DFT results

Q: What does r2SCAN+rVV10//rev-vdW-DF2 give for the bond scission of adsorbed CH3C(C)NCHC that gives CH2C(C)NCHC* and H* on nickel (111) (remark: the same calculation in rev-vdW-DF2 missed its lab check)?
A: The forward activation barrier from the adsorbed reactant is 1.39 eV.

Task: estimate the LC-ωPBE-D3(BJ)/SMD//B3LYP-D4 result for the aqueous oxidation of the Si-Sb bond of SiH2(OH)-SbH2 (a cluster model of antimony-doped silicon) by HO2⁻ (3 further explicit waters, etchant at 1 mol/L, multistep oxidation) (remark: this method missed its lab check).
Answer: Gibbs free energy of activation ΔG‡ at 25 °C for the greatest climb from the reactants or any previously reached minimum 49.1 kJ mol⁻¹ and log10(k_Eyring/s⁻¹) per bond at 25 °C with 1 mol/L etchant 4.2

Q: What does rev-vdW-DF2 give for SiIN(CH3)2 on the Si-terminated (10-12) surface of TaSi2?
A: The net QTAIM charge on the adsorbate is -0.68 e, the ΔΦ (after minus before adsorption) at one adsorbate per 1.53 nm² is -0.38 eV and the highest harmonic vibrational frequency of the adsorbate is 3034 cm-1.

Task: estimate the transition-state theory on HSE06-D3(BJ)//r2SCAN+rVV10 with a ωB97M-V cluster correction result for the reaction H2S(g) → SH* + H* (dissociative adsorption) at the two atoms of one dimer (bare Ge and bare Ge) on Ge(001)-(2×1) with all other surface sites capped by H (2.56 nm² cell) (remark: r2SCAN+rVV10 missed its lab check on barriers).
Answer: log rate (base 10, s⁻¹ per free site) with the gas at 1 Torr as the initial state, at 300 °C 3.8, log rate (base 10, s⁻¹ per free site) with the gas at 1 Torr as the initial state, at 400 °C 3.6, log rate (base 10, s⁻¹ per free site) with the gas at 1 Torr as the initial state, at 500 °C 3.4, common logarithm of the rate constant in s⁻¹ for the adsorbed reactant to cross the barrier at 300 °C 8.3, common logarithm of the rate constant in s⁻¹ for the adsorbed reactant to cross the barrier at 400 °C 8.8 and common logarithm of the rate constant in s⁻¹ for the adsorbed reactant to cross the barrier at 500 °C 9.2

Q: What does transition-state theory on r2SCAN+rVV10 give for the etch step (*O)Si(CH3)3 + HF(g) → *OH + SiF(CH3)3(g) (HF breaking the last Si-O back bond) on α-cristobalite SiO2(101) slab terminated by 4.9 single Si–OH groups per nm² of surface (1.63 nm² cell) (remark: this method missed its lab check on barriers; a lower path may exist)?
A: The log10 of the rate of passage through the TS in s⁻¹ per free site from the gas-phase reactant at 1 Torr and 250 °C is -5.2, the log10 of the rate of passage through the TS in s⁻¹ per free site from the gas-phase reactant at 1 Torr and 600 °C is -2.2, the log10 of the rate constant in s⁻¹ for passage from the adsorbed state through the TS at 25 °C is -11.6, the log10 of the rate constant in s⁻¹ for passage from the adsorbed state through the TS at 250 °C is -1.0 and the log10 of the rate constant in s⁻¹ for passage from the adsorbed state through the TS at 600 °C is 4.6.

Task: estimate the transition-state theory on rev-vdW-DF2//r2SCAN+rVV10 result for the reaction WF6 → WF5* + F* at a full inhibitor layer of aniline (bound by aniline → C6H6N* + ½ H2; 4.5 per nm²), less one molecule per cell, on clean (100) surface of TiN (1.78 nm² cell, gas at 10 Pa) (remark: not checked against measurements; from a constrained structure, not a true saddle; the adsorbed precursor is ionized, so this holds only at about one per cell; the rate leaves out the wait in a deeper state, so may be far too fast; the top may be a constrained point on the way into the layer; with estimated vibrations).
Answer: log10(r_net / s⁻¹) per site at 250 °C, competing reactions neglected 2.1, log10(r_net / s⁻¹) per site at 400 °C, competing reactions neglected 1.7 and log10(r_net / s⁻¹) per site at 550 °C, competing reactions neglected 1.5

Q: What does vdW-DF2 give for the H2Se/CoSi2(111) adsorption system, bare substrate with Si-Co-Si trilayer termination (coverage 0.91 per nm², intact) (remark: not checked against measurements; at best metastable, as a reacted form is lower in r2SCAN+rVV10)?
A: The adsorption energy (negative if bound) is -0.20 eV.

Task: estimate the RPBE result for C interstitial at the asymmetric Σ75 (3 -4 0)/(2 -11 10) grain boundary in fcc Rh (misorientation 52.2°) (site ranked 100 of 141 from the most stable by a learned potential, 0.92 solute atoms per nm²) (remark: not checked against measurements; it moved off that site as it relaxed).
Answer: energy of segregation from the most favorable bulk Rh site (negative for exothermic segregation) -0.38 eV